compound & space group & case & method & remark & result \\
\hline
Al2O3 (alumina) & - & copper interstitial migration, corundum, q = +2, unpaired electrons: 1 & HSE06 & this method missed its lab check & migration barrier (in all three dimensions) 2.06 eV \\
rutile MgF2 & P42/mnm & Mg migration by the interstitial mechanism, charge: 2, path: the easiest & r²SCAN on a learned potential's paths & - & migration barrier 0.45 eV \\
SrCu2O3 & No. 65 & strontium vacancy diffusion, ion charge: 2, path: the easiest & HSE06 on a learned potential's paths & - & migration barrier 2.65 eV \\
BAs (boron arsenide) & - & tin interstitial migration, zinc-blende, q = +2 & RPA+ on HSE06's orbitals & r2SCAN's barrier changed by +1.13 eV from the smaller supercell to the larger, so it may not be converged in the cell's size; In r2SCAN the search met a form with two or more host atoms on other elements' sites, 2.9 eV under the path's top; this method missed its lab check & migration barrier (in all three dimensions) 3.07 eV \\
GeO2 & - & Ge migration by the vacancy mechanism, rutile, charge -4 & RPA+ on HSE06's orbitals & not checked against measurements & migration barrier (one hop, over the shortest distance, 2.87 Å) 2.06 eV \\
Si (silicon) & - & boron interstitial migration, q = +1 & RPA+ on HSE06's orbitals & - & migration barrier (in all three dimensions) 0.63 eV \\
AlN & P63mc & In migration by the interstitial mechanism, wurtzite, charge +3 & HSE06 & r2SCAN's barrier changed by +0.38 eV from the smaller supercell to the larger, so it may not be converged in the cell's size; In r2SCAN a form with the displaced host atom further from the guest, or the host further rearranged, lies up to 0.3 eV below the lowest compact form & migration barrier (within the (0 0 1) plane) 1.95 eV \\
ordered In0.5Ga0.5As & - & ruthenium interstitial migration, ordered zinc-blende, q = +1, unpaired electrons: 1 & RPA+ on HSE06's orbitals & The search reached its limit of time before it had tried every likely hop, so a lower path is likelier than usual; The program warned of gap_may_close & migration barrier (within the (0 0 1) plane) 0.58 eV \\